First-principles data

r2SCAN+rVV10 predicts that one Al adatom on the W(110) surface biaxially compressed by 1.5% has a distance to the nearest W atom (at its lowest site) of 2.55 Å, a height above the clean surface's outermost atom (at its lowest site) of 1.96 Å, a Bader charge (at its lowest site) of 0.86 e and a magnitude of its Hirshfeld spin moment (at its lowest site) of 0.00 μB.